{"compound": "clean Ru(0001)", "system": "inhibitor layer of 1-hexene (bound by BuCHCH2 → C6H11* + ½ H2), in-plane cell area 1.57 nm²", "method": "rev-vdW-DF2//r²SCAN+rVV10", "remark": "r2SCAN+rVV10 missed its lab check on layers' densities and losses; the full layer's count is a toss-up", "saturated surface coverage, with filling stopped when sites run out or the energy gain per further molecule is more than 1.6 eV below that of the first [molecules per nm²]": 5.1}
{"compound": "an adatom of Ru on free-standing monolayer 2H-WS2", "method": "HSE06 hybrid DFT", "remark": "such sites, shapes and spins missed their lab check", "spin magnetic moment per supercell, charge state +1 [μB]": 3, "Ru–S bond length to the nearest neighbor (q = +1) [Å]": 2.37, "Ru height above the top atomic layer in charge state +1 [Å]": 1.45, "net atomic charge of Ru from Bader analysis, charge state +1 [e]": 0.59, "spin magnetic moment per supercell, charge state 0 [μB]": 2, "Ru–S bond length to the nearest neighbor (q = 0) [Å]": 2.27}
{"compound": "bixbyite In2O3", "system": "Cr_In, C2-symmetric In site, charge +1, 2 unpaired electrons, no free-carrier scattering", "method": "r²SCAN + T-matrix and Boltzmann transport", "remark": "this method missed its lab check on dopants that give free carriers; the defect's scattering is probably a little low; leaves out scattering by the defect's spin or reorientation", "defect concentration n_d that lowers κ_L by 10% at room temperature [cm⁻³]": 1.7e+20}
{"compound": "gas-phase reaction Ir(hfac)(C2H4)2 + H2 → IrH(C2H4)2 + Hhfac", "system": "hfac: hexafluoroacetylacetonato", "method": "r²SCAN-D4//PBE0-D3(BJ)", "remark": "not checked against measurements; the saddle lies below the separated products; oxidative addition wasn't searched", "one-step barrier height in enthalpy at 298 K with respect to the free reactants [kJ/mol]": 93.1}
{"compound": "ZnEt2 adsorbed on bare GaN(10-10)", "system": "coverage 0.55 per nm², intact", "method": "r²SCAN+rVV10", "remark": "not checked against measurements; at best metastable, as a reacted form is lower in r2SCAN+rVV10", "adsorption energy (negative if bound) [eV]": -1.63}
{"compound": "ligand-exchange intermediate for MoOF4(g) + Al(CH3)3(g) → MoO(CH3)F3(g) + Al(CH3)2F(g)", "system": "singlet state, old and new bonds both present", "method": "PBE0-D3(BJ)//ωB97X-D3(BJ) (ωB97X-V for some structures)", "remark": "not checked against measurements", "enthalpy change from the free reactants at 298 K [kJ/mol]": -65.1}
{"compound": "aqueous cleavage of the Si-O bond of SiF3-OSi(CH3)3 (a cluster model of a silylated oxide or low-k film) by H3PO4", "system": "3 additional explicit water molecules, 1 M etchant, associative mechanism", "method": "ωB97M-V/SMD//B3LYP-D4", "remark": "this method missed its lab check", "electronic energy of INT3 (adduct) relative to the separated reactants [kJ/mol]": -56.4, "ΔE_elec of TS4 (Si–O cleavage) vs. separated reactants [kJ/mol]": -16.3, "relative electronic energy of the product complex (separated reactants set to zero) [kJ/mol]": -33.0}
{"compound": "bare Ru(0001) versus amorphous SiO2 with 4.1 OH per nm²", "system": "initial uptake of tricarbonyl(trimethylenemethane)ruthenium after the inhibitor acetylacetone (enol) (100 Pa; a layer with a one-molecule gap in each cell wherever it stays), precursor at 10 Pa", "method": "transition-state theory on rev-vdW-DF2//r²SCAN+rVV10 (no better than guessing on published processes)", "remark": "this method missed its lab check on sticking probabilities; first steps on ideal surfaces, not a film's selectivity; one patch of a glass that a learned potential made; the limits are for a further step that takes 1 s or no time; the reference surface relaxed to a lower form; the slab has a lower form; this approach missed its lab check on selectivity; uptake on Ru(0001) is rough", "minimum log10 ratio of the uptake rate on Ru(0001) to that on SiO2 at 250 °C": 6.0, "minimum log10 ratio of the uptake rate on Ru(0001) to that on SiO2 at 350 °C": 5.2, "upper bound on log10 of the uptake-rate ratio, Ru(0001) to SiO2, at 250 °C": 8.4, "upper bound on log10 of the uptake-rate ratio, Ru(0001) to SiO2, at 350 °C": 9.2}
{"compound": "CaF2(111)", "system": "reaction CaCl* + F* + SiCl4(g) → CaCl2* + SiFCl3(g) at a top Ca atom (originally bonded to 7 F), 1.52 nm² cell", "method": "ωB97M-V//r²SCAN+rVV10", "remark": "not checked against measurements", "ΔE_uptake of the ligand [eV]": -0.64}
{"compound": "the reaction SiH3Cl* → SiH2Cl* + H* on Si-terminated tetragonal MoSi2(112) precovered with 12.1 O per nm²", "system": "1.24 nm² cell", "method": "optB88-vdW//rev-vdW-DF2", "remark": "the same calculation in rev-vdW-DF2 missed its lab check on clean surfaces' barriers; the layer has a lower arrangement that the search missed; the surface itself rearranges; may include a further rebuilding of the surface", "transition-state energy referenced to the vapor-phase reactant [eV]": 0.74}
{"compound": "polar orthorhombic (Pca21) ZrO2 with Ge on 6.25% of the cation sites, with the dopants filling adjacent cation planes in turn, normal to the polar phase's b axis", "system": "stress-free, Zr30Ge2O64 cell", "method": "DFT (PBEsol)", "remark": "linear only in small fields; functionals disagree widely", "⟨ε^S⟩, static relative permittivity": 28.2, "static relative permittivity ε_r along the long axis a at constant strain": 21.9, "static dielectric constant along b at fixed strain": 29.6, "static relative permittivity ε_r along the polar c-axis at constant strain": 33.1}
{"compound": "gaseous AlH(vinyl)", "system": "name: hydrido(vinyl)aluminium", "method": "binary-encounter-Bethe (BEB) theory on Hartree-Fock orbitals with an ωB97M-V threshold", "remark": "not checked against measurements", "maximum total ionisation cross section by electron impact [Å²]": 9.01, "incident electron energy at maximum ionization cross section [eV]": 60}